When an O atom (bonded to 3 Ga and 1 Zn; 3.28 Å from the defect) at interstitial H (charge -1; as a hydroxyl; nearest metals In at 2.5 Å, In at 2.7 Å, Ga at 2.9 Å, In at 3.0 Å and Ga at 3.0 Å) in InGaZnO4 in a low-density amorphous state at 5.53 g/cm³ is calculated with r²SCAN (remark: such values missed their lab check; a learned potential made the glass; it may ionize in a larger cell; metals trap two of the electrons, and in HSE06 such forms are almost never as stable as charge +1), the ¹⁷O C_Q is 4.03 MHz and the electric field gradient asymmetry parameter is 0.53.